Calculated properties

revTPSS run on ZrWHf₂N₄ [P3̄m1, trigonal] finished: N(E) within ~0.2 eV of EF = 0.445 states/eV per atom
PBEsol run on ordered Sc₀.₅Al₀.₅N [P3̄m1, trigonal] finished: V/N = 9.7 Å³ per atom
PBEsol run on Mn₂CoNiSb₂ [R3m, rhombohedral], under 12 GPa finished: N(E) within ~0.2 eV of EF = 0.315 states/eV per atom, spin polarisation near the Fermi level = 99.97 %, maximum atom-resolved spin moment = 3.271 μB
PBEsol run on Sc5GaN6 [P-6m2] finished: hole effective mass (harmonic mean over directions) = 0.304 m_0, arithmetic mean of the Voigt and Reuss shear moduli = 69.25 GPa, Hill Young's modulus EH = 183.1 GPa, Voigt-Reuss-Hill Poisson ratio ν_VRH = 0.322, longitudinal sound velocity vl (polycrystalline) = 8.041 km s⁻¹
rev-vdW-DF2 run on Sn₄ZnS₅ [I4/mmm, tetragonal], under 1.5 GPa finished: V/N = 23.0 Å³ per atom
r²SCAN run on HfZrSi₂O₈ [C222, orthorhombic] (remark: doubtful: it includes the strain energy of another functional's geometry) finished: E_form = -3.16 eV per atom
PBE run on willemite-II Si₃N₄ (remark: doubtful: the k-points may have missed a band edge, or a crossing of bands) finished: conduction-band effective mass = 0.83 m_0; vs measured: Si3N4 (amorphous): electron mass = 0.5 m_e (film, approximate value)
PET-OMat-S (machine-learned potential) run on Hf₂WC₃ [I4/mmm, tetragonal] finished: elastic stiffness c44 = 156.9 GPa